DFT results

compound & symmetry & case & method & calculated lowest direct band-gap energy E$_{dir}$ [eV] \\
\hline
Tl2InGaSe4 & I-42m & +1.5% uniaxial strain along [001] & HSE06@PBE & 1.210 \\
MoSSe & - & sheet, +2% in-plane biaxial strain & HSE06@PBE & 2.051 \\
cesium lead tribromide & Amm2, #38 & - & RPBE & 1.790 \\
Al$_3$InP$_4$ & Amm2, #38 & uniaxially strained by +2.25% along [100], zero transverse strain & DFT (PBE) & 1.596 \\